First-principles data

alpha-quartz silicon dioxide (space group P3_221, #154), Zr_Si-Hf_Si complex, charge -1, spin 1/2, about C1 symmetry, nucleus: O with 1 Hf at 1.92 Å and 1 Zr at 1.98 Å, 1.98 Å from the atom with the most spin | r²SCAN on HSE06 geometries (remark: a lower, rearranged state exists; the sign means little, as η is near 1) | electric quadrupole interaction constant eQV_zz/h of O-17: 1.40 MHz